Computed values

crystal	space group	case	theory	remark	result
D024 TiPt3	-	cadmium atom occupying a platinum lattice site (site 1 of 2), 1 in every 24 substituted	MS0	-	D(E) averaged from about 0.4 eV below to about 0.4 eV above EF 0.522 states/eV per atom
beta-Mn-type Mo3Al2C	-	platinum atom occupying an aluminum lattice site, x_Pt = 12.5%	BEEF-vdW	doubtful: the cells may differ in a second way, such as a distortion that only some of them made, so their differences needn't come from the stated change	D(E) averaged from about 0.4 eV below to about 0.4 eV above EF 0.630 states/eV per atom
Nb9SeS8	R3m, rhombohedral	dopants far apart	HSE06	-	D(E) averaged from about 0.4 eV below to about 0.4 eV above EF 0.517 states/eV per atom
Nb5S2	P-1, triclinic	neutral carbon at an interstitial site, periodic cell with 28 atoms	WC	-	D(E) averaged from about 0.4 eV below to about 0.4 eV above EF 0.710 states/eV per atom
Fe2CoPtNi8	P2/m, monoclinic	zinc atom occupying an iron lattice site, 1 in every 4 substituted	r²SCAN	-	D(E) averaged from about 0.4 eV below to about 0.4 eV above EF 0.836 states/eV per atom; spin polarisation in the vicinity of the Fermi level -61.13 %; M_tot per cell 23.74 μ_B; maximum spin magnetic moment on a single atom 3.065 μ_B
Zr7TaAu2C4As2	Cm, monoclinic	closely spaced dopants	OFR2	-	D(E) averaged from about 0.4 eV below to about 0.4 eV above EF 0.511 states/eV per atom
Ba3Sc2HfO9	P-3m1	-	GAM	-	D(E) averaged from about 0.4 eV below to about 0.4 eV above EF 0.850 states/eV per atom
WTi2SiC4	Pm, monoclinic	neutral silicon interstitial, periodic cell with 32 atoms	SOGGA	-	D(E) averaged from about 0.4 eV below to about 0.4 eV above EF 0.378 states/eV per atom